{"formula": "anticotunnite Li2O", "case": "Zn on the Li site, on the 4c site with fractional coordinates (0.14, 0.25, 0.58)", "xc": "r2SCAN with HSE06 band edges", "zero phonon line (hole capture at charge -1) [eV]": 4.75, "relaxation energy (hole capture at charge -1) [eV]": 1.63, "mean phonon energy (hole capture at charge -1) [meV]": 60, "lower bound on the Huang Rhys factor (hole capture at charge -1)": 26.9, "classical barrier to nonradiative capture (hole capture at charge -1) [eV]": 1.50, "emission peak if radiative (hole capture at charge -1) [eV]": 3.12}
{"formula": "Os2 Si3", "sg": "Pbcn, No. 60", "case": "N on the Si site, 8d site (0.13, 0.4, 0.4)", "xc": "r2SCAN with HSE06 band edges", "remark": "further charges may be stable", "zero phonon line (hole capture at charge 0) [eV]": 0.84, "relaxation energy (hole capture at charge 0) [eV]": 0.22, "mean phonon energy (hole capture at charge 0) [meV]": 32, "classical barrier to nonradiative capture (hole capture at charge 0) [eV]": 0.42, "emission peak if radiative (hole capture at charge 0) [eV]": 0.61, "emission width at 300 K (hole capture at charge 0) [eV]": 0.27}